Computed values

NiSc₂SiO₆ [R-3, no. 148]; PBEsol; energy of formation: -2.70 eV per atom
InGa7Se6S2 [P3m1]; rVV10; energy of formation: -0.58 eV per atom
Hf2NbPt [Fm-3m]; rMS-RPBEl; energy of formation: -0.53 eV per atom
La2CoGe [R3m]; PET-OMat-S (machine-learned potential); energy of formation: -0.46 eV per atom
HfNi₂P₂ [P-3m1, no. 164]; LDA; energy of formation: -0.96 eV per atom
AlBAs₂ [Pmn2₁, no. 31]; PBEsol; energy of formation: -0.05 eV per atom
CaIn2S3O [Cm]; r²SCAN+D3(BJ)-ATM (remark: doubtful: it includes the strain energy of another functional's geometry); energy of formation: -1.49 eV per atom
CrHfWN₃ [P3m1, no. 156]; RPA@r²SCAN; energy of formation: -0.68 eV per atom
BaZnGa [P-6m2, no. 187]; HSE06; energy of formation: -0.31 eV per atom
Cu2SnSSe2 [Cmc21]; LDA (remark: doubtful: it includes the strain energy of another functional's geometry); energy of formation: -0.23 eV per atom
W₃S₅Te [Cm, no. 8]; LDA (remark: doubtful: it includes the strain energy of another functional's geometry); energy of formation: -0.88 eV per atom
SnPb₂SSe₂ [P-3m1, no. 164]; MS2 (remark: doubtful: it includes the strain energy of another functional's geometry); energy of formation: -0.47 eV per atom
InAl3P2Sb2 [R3m]; PET-OMat-S (machine-learned potential); energy of formation: -0.26 eV per atom
Ca2LaNbO6 [I4/m]; PBEsol; energy of formation: -2.97 eV per atom
YNiP₂ [I-4m2, no. 119]; r2SCAN; energy of formation: -1.16 eV per atom
NbCu2 [I4/mmm]; PBEsol; energy of formation: 0.06 eV per atom
Na2TiTeO6 [R3]; MACE-MPA-0 (machine-learned potential); energy of formation: -2.11 eV per atom
SrAuPdSi₂ [I-4m2, no. 119]; r2SCAN; energy of formation: -0.64 eV per atom
CsGaC₂S₆ [R-3, no. 148]; r2SCAN; energy of formation: -0.24 eV per atom
Nb₃Ga₂ [P4/mbm, no. 127]; MACE-MPA-0 (machine-learned potential); energy of formation: -0.34 eV per atom
Cu₂Sn₃ [P-3m1, no. 164]; PBEsol; energy of formation: 0.07 eV per atom
ordered Ta₀.₅Nb₀.₅CoSi₀.₇₅Ge₀.₂₅ [I-42m, no. 121]; PET-OMat-S (machine-learned potential); energy of formation: -0.57 eV per atom
MgZn₆S₇ [R3m, no. 160]; r2SCAN; energy of formation: -1.09 eV per atom
Ba₃SeO₆ [R-3, no. 148]; HSE06; energy of formation: -2.06 eV per atom